compound; space group; theory; atomic volume [Å3/atom]
Ta2NbGe6; No. 21; r2SCAN meta-GGA; 16.1
BaPbTi2O6; No. 99; GGA-PBEsol; 12.5